harmonic transition-state theory on rev-vdW-DF2 gives the reaction MoO2F2* → MoO2F* + F* on Mo(110) precovered with 23.2 B per nm² (1.12 nm² cell) (remark: this method missed its lab check on clean surfaces' barriers; the barrier may be far too high, as the path may not begin at the reactant's lowest pose; the barrier may be far too high, as the top wasn't joined to the reactant; no saddle, as the path falls straight to the products; may be too fast, as any rise to the separated fragments isn't counted) a log10 of the reaction probability per collision from the gas (300 °C) of 0.0.
harmonic transition-state theory on RPBE//rev-vdW-DF2 predicts that H$_2$O$_2$* → OOH* + H* on Ir(111) precovered with 1.9 hfac nm⁻² (1.61 nm² cell, hfac: hexafluoroacetylacetonate) (remark: the barrier may be far too high, as the path may not begin at the reactant's lowest pose; any barrier to entering the layer is left out; only an estimate, as no saddle converged; may be too fast, as any rise to the separated fragments isn't counted; a reactant or product has no intact minimum; further bonds break past the saddle) has a log10 of the reaction probability per collision from the gas (300 °C, if the layer doesn't block it) of -10.3.
harmonic transition-state theory on optB88-vdW//rev-vdW-DF2 gives the dissociation of adsorbed SiHCl$_3$ into adsorbed SiHCl$_2$ and Cl on O-covered, Si-terminated tetragonal MoSi$_2$(112) (12.1 O nm⁻²) (surface cell area 1.24 nm²) (remark: the same calculation in rev-vdW-DF2 missed its lab check on clean surfaces' barriers; the layer has a lower arrangement that the search missed; the surface itself rearranges; may include a further rebuilding of the surface; the barrier may be too low, as DFT didn't follow the whole path) a log10 of the reaction probability per collision from the gas (300 °C, if the layer doesn't block it) of -8.9.
harmonic transition-state theory on RPBE//rev-vdW-DF2 gives the reaction Rh(CH2CHCHCH2)(Cp)* → Rh(Cp)* + CH2CHCHCH2* on Rh(211) precovered with 1.7 (Cp) per nm² (surface cell area 1.78 nm²) (remark: the layer rearranges into a higher form than its reference, and a lower one may exist; the search may have missed a lower arrangement of the layer; may be too fast, as any rise to the separated fragments isn't counted) a log10 of the reaction probability per collision from the gas (300 °C, if the layer doesn't block it) of -13.2.
harmonic transition-state theory on rev-vdW-DF2 predicts that Co(CH$_2$CHCH$_2$)(CO)$_3$* ⟶ Co(CO)$_3$* + CH$_2$CHCH$_2$* on Co/Si-terminated CoSi(100) with an I areal density of 5.1 atoms per nm² (surface cell area 1.56 nm²) (remark: this method missed its lab check on clean surfaces' barriers; any barrier to entering the layer is left out; may be too fast, as any rise to the separated fragments isn't counted) has a log10 of the reaction probability per collision from the gas (300 °C, if the layer doesn't block it) of -9.3.
harmonic transition-state theory on optB88-vdW//rev-vdW-DF2 predicts that the loss of one H atom from adsorbed (CH$_3$)$_3$CNH$_2$ to the Ru(0001) surface, leaving CH$_3$C(CH$_2$)(CH$_3$)NH$_2$* and H*, at an oxygen precoverage of 9.8 atoms per nm² (surface cell area 1.02 nm²) (remark: the same calculation in rev-vdW-DF2 missed its lab check on clean surfaces' barriers; any barrier to entering the layer is left out; may be too fast, as any rise to the separated fragments isn't counted) has a log10 of the reaction probability per collision from the gas (300 °C, if the layer doesn't block it) of 0.0.
harmonic transition-state theory on r2SCAN+rVV10//rev-vdW-DF2 gives SiH$_2$Cl$_2$* dissociation to SiH$_2$Cl* + Cl* on the Ni/Si termination of NiSi(111), EtCp-precovered at 1.9 nm⁻² (surface cell area 1.54 nm²) (remark: the same calculation in rev-vdW-DF2 missed its lab check on clean surfaces' barriers; any barrier to entering the layer is left out; only an estimate, as no saddle converged) a log10 of the reaction probability per collision from the gas (300 °C, if the layer doesn't block it) of -0.2.
harmonic transition-state theory on RPBE//rev-vdW-DF2 predicts that the reaction Ni(dmap)2* → Ni(CH3N(CH3)CH2C(CH3)O)(dmap)* + H* on Al/Ni-terminated NiAl(110) precovered with 11.0 H per nm² (1.64 nm² cell, dmap: 1-dimethylamino-2-propoxide) (remark: the saddle has no imaginary mode on a rigid slab; any barrier to entering the layer is left out; may be too fast, as any rise to the separated fragments isn't counted) has a log10 of the reaction probability per collision from the gas (300 °C, if the layer doesn't block it) of -22.8.
harmonic transition-state theory on r2SCAN+rVV10//rev-vdW-DF2 gives the reaction Al(N(CH3)2)3* → Al(N(CH3)2)2* + N(CH3)2* on Al-terminated θ-CuAl2(001) precovered with 2.2 hfac per nm² (1.83 nm² cell, hfac: hexafluoroacetylacetonate) (remark: the same calculation in rev-vdW-DF2 missed its lab check on clean surfaces' barriers; the layer has a lower arrangement that the search missed; the surface itself rearranges; the layer rearranges into a higher form than its reference, and a lower one may exist; the search may have missed a lower arrangement of the layer; may be too fast, as any rise to the separated fragments isn't counted) a log10 of the reaction probability per collision from the gas (300 °C, if the layer doesn't block it) of -9.4.
harmonic transition-state theory on optB88-vdW//rev-vdW-DF2 gives the reaction SiH3N(CH3)2* → N(CH3)2* + SiH3* on Si-terminated MnP-type RhSi(011) (axes b < a < c) precovered with 3.8 N(CH3)2 per nm² (surface cell area 1.58 nm²) (remark: the same calculation in rev-vdW-DF2 missed its lab check on clean surfaces' barriers; the layer rearranges into a higher form than its reference, and a lower one may exist; any barrier to entering the layer is left out; only an estimate, as no saddle converged; may be too fast, as any rise to the separated fragments isn't counted) a log10 of the reaction probability per collision from the gas (300 °C, if the layer doesn't block it) of -5.1.
harmonic transition-state theory on RPBE//rev-vdW-DF2 gives the surface reaction Ta(CH$_3$)$_3$Cl$_2$_ad → Ta(CH$_2$)(CH$_3$)$_2$Cl$_2$_ad + H_ad on Si-terminated TaSi$_2$(10-12) in the presence of 6.5 coadsorbed I per nm² (surface cell area 1.53 nm²) (remark: the surface itself rearranges; the layer rearranges into a higher form than its reference, and a lower one may exist; the search may have missed a lower arrangement of the layer; may be too fast, as any rise to the separated fragments isn't counted) a log10 of the reaction probability per collision from the gas (300 °C, if the layer doesn't block it) of -40.2.
harmonic transition-state theory on optB88-vdW//rev-vdW-DF2 gives the reaction Al(C2H5)3* → Al(C2H5)2* + C2H5* on Al-terminated γ-TiAl(110) precovered with 3.7 N(CH3)2 per nm² (surface cell area 1.37 nm²) (remark: the same calculation in rev-vdW-DF2 missed its lab check on clean surfaces' barriers; the barrier may be far too high, as the path may not begin at the reactant's lowest pose; the layer rearranges into a higher form than its reference, and a lower one may exist; getting through the layer probably has a higher barrier; may be too fast, as any rise to the separated fragments isn't counted) a log10 of the reaction probability per collision from the gas (300 °C, if the layer doesn't block it) of -7.1.